1. cesium bromodichloride (CsBrCl2) [P6_3/mmc]: PBEsol+D4 ε_s 5.6
2. Pb3Ge5 [R3m]: rSCAN (remark: doubtful: it includes the strain energy of another functional's geometry) formation energy 0.20 eV atom⁻¹
3. BaLaPd2P2 [P-3m1], 3 GPa: PBEsol volume per atom 21.3 Å³ per atom
4. Ta2CTe2 [R-3m]: rVV10 formation energy -0.40 eV atom⁻¹